DFT results

We ran PBEsol on a Cu substitutional on Sn in ordered SnS₀.₅Te₀.₅ (No. 166) (1-in-14 replacement) and found that its substitutional energy is 1.02 eV.